Computed values

Compound & Symmetry & System & Method & Remark & Result \\
\hline
AgZnSiO$_{2}$(BO$_{3}$) & I-4 & - & DFT (PBEsol) & - & crystal density 3.55 g/cm^3; energy relative to competing phases 118 meV per atom \\
Ag$_{8}$NbP$_{7}$N$_{16}$ (11-2) & C2 & - & DFT (r2SCAN) & may be polar & surface energy σ 1.4 J/m² \\
NaLi$_{3}$Mg$_{4}$Sb$_{4}$ & P-43m & - & r2SCAN+rVV10 & - & crystal density 3.48 g/cm^3; energy relative to competing phases 24 meV per atom; E$_{coh}$ 2.69 eV atom⁻¹ \\
Mn$_{4}$Rh$_{6}$CuAuIn$_{4}$ (001) & P2$_{1}$ & - & DFT (r2SCAN) & - & surface energy σ 1.0 J/m² \\
MgTiN$_{2}$ & R-3m & - & DFT (PBEsol) & - & modulus of rigidity 164 GPa; E 392 GPa \\
Bi12MnO20 & I222 & - & hybrid DFT (HSE06) & - & calculated min. direct gap 2.49 eV \\
PdTi$_{16}$V$_{7}$O$_{40}$ & P-1 & - & hybrid DFT (HSE06) & - & calculated band gap 1.4 eV \\
MgZr$_{3}$N$_{4}$ & Pm-3m & - & DFT (r2SCAN) & - & bulk modulus K 245 GPa \\
Zr$_{7}$Ni$_{8}$Sb$_{8}$ & F-43m & elements: metals & DFT (r2SCAN) & another defect is cheaper & formation energy E$_{f}$ of the most favorable swap defect between two different elements 1.27 eV \\
TiNiSi-type MnNiSi (013) & - & - & DFT (r2SCAN) & - & surface energy σ 2.0 J/m² \\
Na$_{3}$Cu(NO$_{3}$)$_{4}$ & R-3 & - & r2SCAN+U+rVV10 & - & calculated band gap 1.7 eV \\
Sr$_{4}$Ce$_{4}$O$_{11}$(O$_{2}$) & Pm & - & DFT (r2SCAN) & - & energy relative to competing phases 39 meV per atom \\